Simulation summary

With HSE06 + SOC, we obtain for electron transport in hexagonal Sr3SbBO3 (P6_3/mmc, no. 194) a peak relaxation-time-normalized power factor at 300 K of 14 ×10¹⁰ W/(m K² s), a peak relaxation-time-normalized power factor at 600 K of 37 ×10¹⁰ W/(m K² s) and a peak relaxation-time-normalized power factor at 900 K of 54 ×10¹⁰ W/(m K² s).

With r2SCAN+rVV10, we obtain for monoclinic Ba2IrS (P2_1/m, no. 11) an Ir-site V_zz of 4.06 ×10²¹ V/m², an Ir quadrupolar asymmetry parameter η_Q of 0.90, an absolute value of eQV_zz/h at the iridium nucleus of 80.1 MHz and an Ir NQR frequency ν_NQR (highest line) of 45.2 MHz.